Calculated properties

## amorphous In-Zn oxide (In:Zn = 5:1), O atom (bonded to 4 In; 1.77 Å from the defect) at interstitial H (charge -1; as a hydroxyl; nearest metals Zn at 2.5 Å, In at 2.6 Å, In at 2.6 Å, In at 2.7 Å and In at 3.1 Å)
r²SCAN results
remark: such values missed their lab check; a learned potential made the glass; it may ionize in a larger cell; metals trap two of the electrons, and in HSE06 such forms are almost never as stable as charge +1; includes a lasting rearrangement of the glass
¹⁷O quadrupole coupling C_Q (eQV_zz/h): -2.82 MHz
electric-field-gradient (EFG) asymmetry η: 0.45

## one Ga atom on free-standing monolayer 1H-MoTe2 with two Te vacancies, one in each face and as close as they can be
r2SCAN+rVV10 results
remark: this method missed its lab check
energy of the transition state for crossing the sheet, with the free atom as zero: -2.16 eV
saddle-point energy for Ga permeation through the sheet, relative to bulk Ga: 0.87 eV
energy at the top of the pass-through path measured from the adatom state on the pristine monolayer: -0.78 eV

## gas-phase abstraction MoCp2Cl2 + CH3 → MoCp2Cl + CH3Cl
ωB97M-V//ωB97X-D3(BJ) results
remark: this method missed its lab check on transition metals' reaction enthalpies
ΔH of reaction at 298 K: -74.0 kJ mol⁻¹
ΔGr at 1 bar and 100 °C: -75.6 kJ mol⁻¹
ΔGr at 1 bar and 200 °C: -75.5 kJ mol⁻¹
ΔGr at 1 bar and 300 °C: -75.1 kJ mol⁻¹
ΔGr at 1 bar and 400 °C: -74.6 kJ mol⁻¹

## low-cristobalite SiO2 (101) facet terminated by single silanols at 4.9/nm², O atom (in C4H10InO3; bonded to 2 O) of the adsorbed product of the step O-InEt2* + O3 → O-InEt(OOOEt)* (earlier: InEt3 binds at O-H and loses Et as C2H6), coverage 0.61 per nm²
r2SCAN+rVV10 results
remark: the product may have lower forms
shortest O–O bond length: 1.43 Å
largest bonded O–O distance: 1.45 Å
vertical distance above the highest heavy atom of the adsorbate-free surface: 2.4 Å

## InGaZnO4 (P2/m), Os on Ga's site, Ga and Zn ordered in rows, charge 0, spin 3/2, about Cs symmetry, nucleus: Ga with 5 O at 1.92 to 2.00 Å, 3.19 Å from the atom with the most spin
HSE06 results
remark: the isotropic part lacks core polarization
A_iso(⁶⁹Ga): -17.7 MHz
b(⁶⁹Ga) (axial hf term, A∥ = a + 2b): 0.33 MHz

## clean anatase TiO2(101) surface, F atom (bonded to Cl, and to Ti of the surface; one of 2 alike) of intact adsorbed ClF3, coverage 0.86 per nm²
r2SCAN ΔSCF on r2SCAN+rVV10 geometries results
remark: its lab check passed, but had no case like this; at best metastable, as a reacted form is lower; less sure, as electrons probably drifted into a level that the hole pulls down
F 1s binding energy (referenced to the vacuum level of the adsorbate-free surface, calibrated to one measured line): 690.52 eV

## the gas-phase ligand exchange RuOF4 + AlI3 → RuOF3I + AlFI2
ωB97M-V//ωB97X-D3(BJ) results
remark: not checked against measurements
ΔHTS (298 K, singlet, step 2 of 2, vs. separated reactants): -113.4 kJ mol⁻¹

## reaction Mo(N(CH3)2)4* → Mo(CH3NCH2)(N(CH3)2)3* + H* on Si-terminated tetragonal MoSi2(112) precovered with 3.6 N(CH3)2 per nm², 1.65 nm² cell
RPBE//rev-vdW-DF2 results
remark: the reactant is unbound in this method, so this means little
forward barrier Ea,fwd, referenced to the adsorbed reactant: 1.98 eV

## a single W adatom on Ta(110) with Sb in a quarter of its top layer
r2SCAN+rVV10 results
remark: this method missed its lab check on metal adatoms; the adatom is metastable, as it's lower once it enters or rearranges the surface; the adatom is partly embedded, or the surface buckles under it; the added element's arrangement is assumed
energy change on adsorbing an isolated atom on the surface (negative if bound): -5.773 eV

## alpha-Al2O3 (R-3c), Y on Al's site next to a vacancy of O, charge 0, atom: Al with 5 O at 1.84 to 2.01 Å, 1.9 Å from the defect
HSE06 ΔSCF on r2SCAN geometries results
remark: such values missed their lab check, which had only other elements
EB(Al 2p) − EB(Al 2p, perfect crystal): -0.83 eV

## amorphous HfO2 with 6.7 OH per nm², Cl atom (bonded to W, and to Hf of the surface) of intact adsorbed WCl6, coverage 0.84 per nm²
HSE06 ΔSCF on r2SCAN+rVV10 geometries results
remark: its lab check passed, but had no case like this; one small patch, and a learned potential made the glass; at best metastable, as a reacted form is lower; a bond of the surface opens
Cl 2p3/2 binding energy (referenced to the vacuum level of the adsorbate-free surface, calibrated to one measured line): 202.49 eV

## elementary step SiI3OCH3(ad) → CH3O(ad) + SiI3(ad) on HfSi(210) terminated by Si atoms (axis order b < c < a)
harmonic transition-state theory on rev-vdW-DF2 results
remark: this method missed its lab check on barriers; an adsorbate has partly split; the path may rise further; it probably has a faster way to split; only an estimate, as no saddle converged
decadic logarithm of the forward rate coefficient in s⁻¹ at 200 °C: 10.3
decadic logarithm of the forward rate coefficient in s⁻¹ at 300 °C: 10.5
decadic logarithm of the forward rate coefficient in s⁻¹ at 400 °C: 10.7
log10 of the reverse reaction rate per site in s⁻¹ at unit coverages and 300 °C: 4.6